## XeF₂/Si(100)-p(2×2), clean surface with buckled dimers, coverage 0.85 per nm², reacted: split into Xe (unbound) and 2 × F (on Si), 2 Xe-F bonds opened
RPBE-D3//r2SCAN+rVV10 results
remark: the same calculation in r2SCAN+rVV10 missed its lab check
energy change on reactive adsorption of the gas-phase molecule (negative if exothermic): -7.66 eV

## CF₂ adsorbed on dehydrated a-SiO₂ with strained, exposed Si sites and a free OH density of 1.4 nm⁻², coverage 0.69 per nm², reacted: its C on 1 O and 1 Si, inserted into a surface bond, and in the surface 1 Si-O bond opened
rev-vdW-DF2//r2SCAN+rVV10 results
remark: the same calculation in r2SCAN+rVV10 missed its lab check; one small patch, and a learned potential made the glass; the surface is metastable, as it has a lower form; other products may be lower
energy change on reactive adsorption of the gas-phase molecule (negative if exothermic): -2.63 eV

## AlEt3 adsorbed on bare α-Al2O3(0001), coverage 0.73 per nm², reacted: split into AlC2H5 (on O) and 2 × C2H5 (on Al), 2 Al-C bonds opened
RPBE-D3//r2SCAN+rVV10 results
remark: not checked against measurements; counts from the monomer, though the vapour can be largely dimers; other products may be lower
energy change on reactive adsorption of the gas-phase molecule (negative if exothermic): -4.31 eV

## F₂ adsorbate on monoclinic HfO₂(001) bearing 7.6 bridging F per nm² from fluorination, coverage 0.95 per nm², reacted: split into 2 × F (on Hf), 1 F-F bond opened
rev-vdW-DF2//r2SCAN+rVV10 results
remark: not checked against measurements; one of several forms of this termination; the surface is metastable, as it has a lower form; other products may be lower
energy change on reactive adsorption of the gas-phase molecule (negative if exothermic): -3.13 eV